calcium-intercalated graphite (CaC₆) by vdW-DF3-opt1 => formation energy -0.11 eV/atom
In₅N₂PSb₂ in Cm, No. 8 by hybrid DFT (HSE06) => formation energy 0.12 eV/atom
hafnium disulfide (HfS₂) in Pca2₁, No. 29 by DFT (r2SCAN) => formation energy -1.69 eV/atom
AlO in I4/mmm by DFT (PBEsol) => formation energy -2.37 eV/atom
Cd₄SbAsI₂ in I4̄, No. 82 by PET-OMat-S (machine-learned potential) => formation energy -0.32 eV/atom
AgHg₂GaSe₄ in I4̄2m, No. 121 by vdW-DF3-opt1 => formation energy -0.27 eV/atom
Sn₃Te₂I₂ in C2/m, No. 12 by SCAN+rVV10 (remark: doubtful: it includes the strain energy of another functional's geometry) => formation energy -0.41 eV/atom
TaNbP₂ in Pmm2, No. 25 by r2SCAN-L (remark: doubtful: it includes the strain energy of another functional's geometry) => formation energy -0.98 eV/atom